Computed values

La/W co-substituted Pca2₁ Hf$_{0.5}$Zr$_{0.5}$O$_2$ (La on 6.25% of cation sites, W on 3.12% of cation sites), zero stress, single Zr$_{15}$Hf$_{14}$La$_2$WO$_{64}$ SQS, homogeneous polarization switching via Pbcm, O ions crossing the cation planes
functional: LDA
remark: the same calculation in r2SCAN+rVV10 missed its lab check; real films switch at far lower fields
intrinsic coercive field for forward switching, from the steepest slope of the energy path: 16.7 MV/cm
backward intrinsic coercive field (maximum-slope estimate from the switching path): 16.3 MV/cm

wurtzite GaN in P63mc, Mn on Ga's site next to a vacancy of Ga, charge 0, spin 5/2, about Cs symmetry, nucleus: N with 1 Mn at 1.72 Å and 2 Ga at 1.95 Å, 1.72 Å from the atom with the most spin
functional: HSE06
remark: may be spin-contaminated
¹⁴N isotropic hyperfine coupling constant: -5.34 MHz
dipolar hyperfine coupling T of ¹⁴N (A∥ = A$_{iso}$ + 2T): -2.30 MHz
¹⁴N NQCC: -1.31 MHz
quadrupolar asymmetry parameter η$_Q$: 0.66
N↑ − N↓ in the atom's Voronoi cell: -0.341 electrons
PAW-sphere s spin population of the atom: -0.014 electrons

hydroxylated monoclinic HfO2(001), with 7.6 bridging OH per nm², then modified (added HF: 5.7 per nm²), recoil ejection of HfF from the surface, outward-normal kick to the whole HfF group, 5 Hf-O and 1 Hf-F bonds to the surface, Hf 1.93 Å below the highest atom, 1.06 nm² cell, 0 K
functional: r2SCAN molecular dynamics
remark: not checked against measurements
estimated final outward KE of escaped HfF$_2$(OH)$_2$(OH$_2$) following a recoil of 18.64 eV: 6.36 eV
estimated final outward KE of escaped HfF(OH)$_2$(OH$_2$) following a recoil of 29.54 eV: 11.69 eV

fluorinated α-Al2O3(0001), with 15.3 bridging F per nm², recoil ejection of F from the surface, kick 50° from the outward normal at a random open azimuth to the F atom, which has 2 F-Al bonds to the surface and is outermost, 1.37 nm² cell at 0 K, one trajectory after a recoil of 13.18 eV
functional: r2SCAN molecular dynamics
ΔPE at 67.16 fs: 9.74 eV

single Co atom adsorbed on the Rh(111) surface at a biaxial tensile strain of 3%
functional: RPBE
remark: the same calculation in r2SCAN+rVV10 missed its lab check on metal adatoms
energy of adsorption from the free atom (negative for stable adsorption): -3.354 eV

Mo-doped ZnO (P63mc, 6.25% of Zn sites substituted, 2.6×10²¹ cm⁻³), supercell with periodic neutral dopants, lattice constants from r2SCAN for the undoped host, m site, no spin-orbit
functional: HSE06 on r2SCAN geometries
remark: this method missed its lab check; another form is close in energy, and other methods may prefer it
theoretical E$_g$(charged) − E$_g$(neutral) for the undoped host with as many extra electrons in jellium: -0.273 eV
blue shift of the absorption edge of the undoped host at the same electron concentration in jellium: 1.819 eV
m*$_e$,opt of the undoped host at matched carrier density with jellium compensation: 0.531 m_e
Drude plasma frequency of the pristine host with the same electron concentration and a uniform compensating background: 2.62 eV

SiO$_2$(101) (α-cristobalite, OSiMe3: 2.4 nm⁻², OH: 2.4 nm⁻²), O atom (in a molecule with no bond to the surface; bonded to H and C; donating an H bond to O) of intact adsorbed CF3COOH, surface coverage 0.61 nm⁻²
functional: HSE06 ΔSCF on r2SCAN+rVV10 geometries
remark: its lab check passed, but had no case like this; one of several forms of this termination; at best metastable, as a reacted form is lower
O 1s core ionization energy (relative to the vacuum level of the surface with no adsorbate, calibrated using one experimental peak): 539.28 eV
O 1s core-level shift with respect to the substrate line: 2.05 eV

reaction Al(CH$_3$)$_3$* → Al(CH$_3$)$_2$* + CH$_3$* on Al/Ni-terminated NiAl(110) precovered with 5.3 CH$_3$ per nm², surface cell area 0.94 nm²
functional: RPBE//rev-vdW-DF2
remark: this method puts whole depositions too far uphill
reaction energy relative to isolated adsorbed species, without coadsorbate interactions: -0.29 eV

amorphous ternary oxide containing indium and zinc in a mole ratio of 1 to 5, H atom (of a hydroxyl; nearest O at 0.977 and 2.07 Å; its O has Zn at 2.04 Å (which has 4 O), Zn at 2.06 Å (4 O), Zn at 2.09 Å (4 O)) at interstitial H (charge -1; as a hydroxyl; nearest metals Zn at 2.4 Å, Zn at 2.4 Å, Zn at 2.5 Å, Zn at 2.6 Å and Zn at 2.6 Å)
functional: r2SCAN
remark: such values missed their lab check, which had only other elements; a learned potential made the glass; it may ionize in a larger cell; metals trap two of the electrons, and in HSE06 such forms are almost never as stable as charge +1; includes a lasting rearrangement of the glass
C_Q(²H): 0.259 MHz
η$_Q$: 0.01

amorphous ternary oxide containing gallium and zinc in a mole ratio of 1 to 5, O atom (neighbours Zn at 1.78 Å (which has 3 O), Zn at 1.91 Å (4 O), Zn at 1.91 Å (4 O); 3.05 Å from the defect) at an O vacancy holding one H (charge +1; as H on metal; the missing O was bonded to 1 Ga and 2 Zn; nearest metals Ga at 1.8 Å, Zn at 1.9 Å, Zn at 2.4 Å, Zn at 3.3 Å and Zn at 3.6 Å)
functional: r2SCAN ΔSCF
remark: not checked against measurements; a learned potential made the glass; without the cell's charged background, about 0.2 eV higher per unit of positive charge
core-electron binding energy shift ΔCEBE of O 1s from the O mean in the defect-free film: -0.22 eV

As vacancy near the Al$_2$O$_3$/Ga-terminated GaAs(001) interface, IF 1, upper cation-terminated (001) GaAs face against Al$_2$O$_3$, depth 1.7 Å in GaAs, NN: 4 Ga
functional: HSE06
remark: one site in one model; a metastable level; the defect moves or rebonds away from this site; this method missed its lab check
-2/-3 CTL relative to the GaAs VBM: 0.60 eV
(-2/-3) charge transition level below the CBM of GaAs: 0.65 eV
E$_t$ − E$_v$ (-2/-3), a-Al$_2$O$_3$: 3.36 eV
thermodynamic transition level (-2/-3), energy below the conduction band minimum of amorphous Al$_2$O$_3$: 2.08 eV

zinc-blende GaAs in F-43m, Be on Ga's site next to Si on Ga's site, charge 0, Cs symmetry, local vibrational mode: the highest of 6
functional: HSE06 at r2SCAN's lattice
harmonic vibrational frequency (64-site supercell, single k-point): 490 cm-1

interstitial C near the interface of SiO2 on the polar faces of 4H-SiC (model 3), 5.0 Å into the amorphous SiO2 from interface 2, the C face, (000-1), of 4H-SiC against SiO2, bonded to 1 O + 1 Si at charge +2, bonded to 1 O + 2 Si at charge -2
functional: HSE06
remark: one site in one model; one charge is only metastable; includes a wider rearrangement of the stack; this method missed its lab check; includes rebonding
fixed-geometry -1 → 0 level above the valence-band edge of 4H-SiC: 1.11 eV
Franck-Condon relaxation energy in charge state 0 after the vertical transition from -1: 2.49 eV
ΔQ (0/-1): 7.2 amu^½ Å

amorphous InGaZnO4 (cooled at 3 K/ps), In atom (bonded to 5 O; 2.83 Å from the defect) at an O vacancy with one H 3.4 Å away (charge -1; as H on metal; the missing O was bonded to 2 Ga and 2 Zn; the metals nearest to the vacant site are Zn at 1.3 Å, Zn at 1.6 Å, Ga at 2.3 Å, In at 2.8 Å and Ga at 3.2 Å)
functional: HSE06 on r2SCAN geometries
remark: such values missed their lab check, which had only other elements; a learned potential made the glass; it may ionize in a larger cell; metals trap two of the electrons, and in HSE06 such forms are almost never as stable as charge +1; the sign means little, as η is near 1
quadrupole coupling constant C_Q of ¹¹⁵In: 150 MHz

bare (0001)-oriented β-Si$_3$N$_4$ surface, C atom (in C3H7O; bonded to 3 H and C; C-C 1.52 Å) of reacted iPrOH (split into C3H7O (on Si) and H (on N)), surface coverage 0.67 nm⁻²
functional: HSE06 ΔSCF on r2SCAN+rVV10 geometries
remark: not checked against measurements; the surface is metastable, as it has a lower form; other products may be lower
carbon 1s binding-energy shift relative to gas-phase (CH3)2CHOH C bonded to 3 H and C, averaged over 2 such atoms: -0.59 eV

zinc-blende InP in F-43m, Cd on In's site next to a vacancy of P, in its lowest form at each charge
functional: DD-r2SCAN
trap level E$_t$ − E$_v$ (0/+2): 0.43 eV
pressure coefficient of the energy separation from the VBM up to the (+2/0) level: -105 meV/GPa
pressure coefficient of E$_C$ − ε(+2/0): 193 meV/GPa

gaseous ZnEt(OMe), name: ethyl(methoxo)zinc
functional: G0W0@ωB97X-D3(BJ)//ωB97X-D3(BJ)
remark: not checked against measurements
ionisation energy of occupied level 2, counted from the highest, degenerate levels grouped: 9.8 eV
ionisation energy of occupied level 3, counted from the highest, degenerate levels grouped: 10.6 eV
ionisation energy of occupied level 4, counted from the highest, degenerate levels grouped: 12.6 eV
ionisation energy of occupied level 5, counted from the highest, degenerate levels grouped: 13.0 eV
ionisation energy of occupied level 6, counted from the highest, degenerate levels grouped: 14.0 eV
ionisation energy of occupied level 7, counted from the highest, degenerate levels grouped: 14.7 eV

extra Sb atom in hydrogenated amorphous silicon carbide (SiC:H) with 42% H, total charge +1, E$_F$ halfway between the band edges, sample mean over cells with the metal at each cell's lowest-energy site
functional: DD-PBE0 on r2SCAN geometries
remark: not checked against measurements; the glass is a bond-switching model; the glass settled further in some cells
dissolution energy with respect to a free Sb atom: 0.13 eV

splitting of chemisorbed SiH$_2$Br into adsorbed SiHBr and a hydrogen adatom on Si-terminated Mo$_5$Si$_3$(110)
functional: r2SCAN+rVV10//rev-vdW-DF2
remark: not checked against measurements
reaction energy relative to isolated adsorbed species, without coadsorbate interactions: -0.08 eV

monoclinic ZrO$_2$ in P2$_1$/c, monoclinic, chlorine-gallium pair (ClO–GaZr), lowest-energy configuration for each charge state
functional: DD-r2SCAN
remark: not checked against measurements
trap level E$_t$ − E$_v$ (-2/0): 5.49 eV
pressure coefficient of the energy separation from the VBM up to the (0/-2) level: 9 meV/GPa
pressure coefficient of E$_C$ − ε(0/-2): -7 meV/GPa

reaction HfBr$_4$* + SiH$_3$* → HfBr$_3$* + SiH$_3$Br* on Si-terminated HfSi(210) (axes b < c < a)
functional: rev-vdW-DF2
remark: this method puts whole depositions too far uphill
reaction energy relative to isolated adsorbed species, without coadsorbate interactions: 0.30 eV

Hf1 O4 Si1 in I4$_1$/amd, tetragonal, lanthanum-hydrogen pair (La$_{Hf}$–H$_{i}$), charge +2, spin 1, about C1 symmetry, nucleus: O with 1 Si at 1.66 Å and 2 Hf at 2.20 to 2.31 Å, 7.76 Å from the atom with the most spin
functional: HSE06
remark: the defect's images may have set the spin's place
¹⁷O principal hyperfine coupling constant (smallest in magnitude): 2.06 MHz
intermediate-magnitude principal value of the ¹⁷O hyperfine tensor: 2.82 MHz
largest-magnitude principal value of the ¹⁷O hyperfine tensor: -94.4 MHz
core-polarisation term of the isotropic ¹⁷O HFCC: 27.3 MHz

beta-Ga$_2$O$_3$ (C2/m) containing 3.2×10²¹ yttrium atoms per cubic centimeter in place of 8.33% of its gallium atoms, ordered array of neutral impurities, 6 nearest-neighbor O, pure host's r2SCAN lattice, spin-orbit coupling neglected
functional: LAK on r2SCAN geometries
remark: not checked against measurements
doping-induced valence band edge shift (aligned at the host cores): -0.054 eV
spectral weight retained by the valence band edge: 87 %
percentage contribution of yttrium to the valence band maximum (VBM): 0.7 %
doping-induced conduction band edge shift (aligned at the host cores): 0.278 eV
retained spectral weight at the conduction band minimum (CBM): 87 %
yttrium character of the conduction band edge: 2.0 %

NF3 adsorbed on Si0.5Ge0.5(100), with OH on each dimer's Si and H on its Ge, on alternate sides of the row, coverage 0.82 per nm², intact
functional: rev-vdW-DF2//r2SCAN+rVV10
remark: not checked against measurements; one random arrangement of the alloy; at best metastable, as a reacted form is lower in r2SCAN+rVV10
binding energy to the surface (negative if bound): -0.17 eV